First-principles data

rutile ruthenium dioxide, P_{Ru}, with 25% phosphorus
functional: GGA-PBEsol
D(E) averaged from about 0.4 eV below to about 0.4 eV above EF: 0.349 states/eV per atom